DFT results

[ωB97X-D3(BJ)] gaseous triplet CuH2Cp (remark: a species has a lower, rearranged form; a species is a high-lying triplet, not what would really form): permanent dipole moment = 3.74 D
[ωB97M-V without VV10//ωB97X-D3(BJ)] gaseous SiCl2(C2H4), name: dichloro(ethylene)silicon: total dipole moment = 1.28 D
[ωB97M-V without VV10//ωB97X-D3(BJ)] gaseous CH2FO, name: fluoromethoxy radical: total dipole moment = 2.16 D
[ωB97M-V without VV10//ωB97X-D3(BJ)] gaseous TiH2F2, name: difluorodihydridotitanium: total dipole moment = 0.47 D
[ωB97M-V without VV10//ωB97X-D3(BJ)] gaseous FeOBr2, name: dibromooxoiron: total dipole moment = 0.90 D
[scalar-relativistic r2SCAN] isolated neutral Ni–La atom pair, most stable electronic state found, plus sign indicates excess positive charge on the La side: dipole moment at R = 0.3 Å = 0.26 D, dipole moment at R = 0.35 Å = 0.47 D, dipole moment at R = 0.4 Å = 0.13 D, dipole moment at R = 0.45 Å = 0.19 D, dipole moment at R = 0.5 Å = -0.08 D, dipole moment at R = 0.6 Å = -1.26 D
[ωB97M-V without VV10//ωB97X-D3(BJ)] gaseous MoF(NH2), name: amidofluoromolybdenum: total dipole moment = 2.58 D
[ωB97X-D3(BJ)] gaseous Hf(OB(OSiH3)2)CpCl2: permanent dipole moment = 3.29 D